GaAlSe3 (R32) / PBE / ΔEf: -0.6 eV per atom
monoclinic CSi6Sn5 (Cm, monoclinic) / PET-OMat-S (machine-learned potential) / ΔEf: 0.3 eV per atom
monoclinic O3S3Sc4 (P2/m, monoclinic) / r2SCAN / ΔEf: -2.7 eV per atom
GeH2 (P212121) / rev-vdW-DF2 / ΔEf: 0.3 eV per atom
trigonal As2In3P (P3m1, trigonal) / PBE / ΔEf: -0.2 eV per atom
cubic CoMo (Pm-3m, cubic) / optB88-vdW / ΔEf: 0.3 eV per atom
monoclinic Bi2Sn2Te5 (Cm, monoclinic) / PBE (remark: doubtful: it includes the strain energy of another functional's geometry) / ΔEf: -0.2 eV per atom
rhombohedral LiS3V (R3c, rhombohedral) / PBEsol (remark: doubtful: it includes the strain energy of another functional's geometry) / ΔEf: -0.8 eV per atom
Mn2CoAuP2 (Pmn21) / PBE (remark: doubtful) / ΔEf: -0.1 eV per atom
orthorhombic O4VZr (Pmc21, orthorhombic), ferromagnetic configuration / r2SCAN / ΔEf: -3.0 eV per atom
trigonal Al3As2P (P3m1, trigonal) / PBE / ΔEf: -0.5 eV per atom
rhombohedral Mg2S4SeZn3 (R3m, rhombohedral) / r2SCAN (remark: doubtful: it includes the strain energy of another functional's geometry) / ΔEf: -1.2 eV per atom
orthorhombic CFe2S (Pmc21, orthorhombic) / PBEsol / ΔEf: -0.1 eV per atom
orthorhombic Br8PdPt (Imm2, orthorhombic) / PBE / ΔEf: -0.2 eV per atom
monoclinic Hf2Si4TiZr (Pm, monoclinic) / PET-OMAD-S (machine-learned potential) / ΔEf: -0.9 eV per atom
TaW2MoTe8 (Pmm2) / r2SCAN+rVV10 / ΔEf: -0.2 eV per atom